First-principles data

According to r2SCAN, AuTl3Bi in No. 12 has a bulk modulus of 37 GPa.

According to r2SCAN, CaMg2F6 in No. 162 has a bulk modulus of 82 GPa.

At the r2SCAN+rVV10 level, Os3Te8 in No. 148 shows a bulk modulus of 81 GPa.

At the r2SCAN level, Mn2Ga5 in P4/mbm shows a bulk modulus of 83 GPa.

According to r2SCAN, Y5AlTe4 in No. 87 has a bulk modulus of 60 GPa.

At the r2SCAN level, ScPdSn in No. 189 shows a bulk modulus of 114 GPa.

At the r2SCAN level, Fe2Ga3 in No. 164 shows a bulk modulus of 108 GPa.

According to r2SCAN, Gd6TeO12 in No. 148 has a bulk modulus of 148 GPa.